shorted metal-ferroelectric-metal structure of Pca2_1 Hf0.5Zr0.5O2(001) with N-terminated TiN(111) as top and bottom electrodes, t = 8 cation layers, ordered alloy, B1 TiN strain-matched to the film, abrupt monodomain model, P = 0 for cubic fluorite, 1/2 excess H per outermost cation at the top interface, P pointing from top to bottom by PBEsol on r2SCAN+rVV10 geometries (remark: the same calculation in HSE06 missed its lab check; an electrode reconstructed) -> electron barrier (interface that the polarization points away from) 1.78 eV, electron barrier (interface that the polarization points toward) 3.93 eV, hole barrier (interface that the polarization points away from) 2.33 eV, hole barrier (interface that the polarization points toward) 0.17 eV